Simulation summary

Q: What does hybrid DFT (HSE06) give for Au4Mn in I4/m?
A: The average volume per atom is 17.3 A^3/atom.

Q: What does PET-OMAD-S+D3(BJ) (machine-learned potential) give for Mg4Zn2S4TeSe in Cm?
A: The average volume per atom is 22.7 A^3/atom.

Task: estimate the PET-OMAD-S (machine-learned potential) result for Ir3Na3Se5S in Cm.
Answer: average volume per atom 19.7 A^3/atom

Q: What does DFT-PBEsol give for AlW2Ta2 in I4/mmm?
A: The average volume per atom is 16.3 A^3/atom.

Q: What does vdW-DF-cx give for SnPd2La2As in P-6m2 (under 2 GPa pressure)?
A: The average volume per atom is 23.2 A^3/atom.

Task: estimate the DFT-PBEsol result for MoCrTi in Imma.
Answer: average volume per atom 14.7 A^3/atom

Task: estimate the r2SCAN+rVV10 result for Sn2AuInCu2 in P-4m2.
Answer: average volume per atom 19.7 A^3/atom

Q: What does hybrid DFT (HSE06) give for W2SrSi2C in P4/mmm?
A: The average volume per atom is 16.4 A^3/atom.